Computed values

Q: What does ωB97X-D3(BJ) give for gaseous CuCp(NCMe)⁻ (doublet, rearranged, anion of: (acetonitrile)(cyclopentadienyl)copper)?
A: The shortest Cu-C distance is 2.122 Å and the Cu-N distance is 1.844 Å.

Task: estimate the PBE0-D3(BJ) result for gaseous CuCp(NH3).
Answer: shortest Cu-C distance (centre to ligand) 2.176 Å, longest Cu-C distance (centre to ligand) 2.225 Å, Cu-N distance (centre to ligand) 1.940 Å, intrinsic atomic orbital charge on the central Cu 0.75 e and Bader charge on the central Cu 0.48 e

Task: estimate the ωB97X-D3(BJ) result for gaseous CuCp(C2Me2)⁺ (doublet, cation of: (2-butyne)(cyclopentadienyl)copper).
Answer: shortest Cu-C distance (center to ligand) 2.055 Å, longest Cu-C distance (center to ligand) 2.246 Å and C2Me2-Cu-Cp angle 180 degrees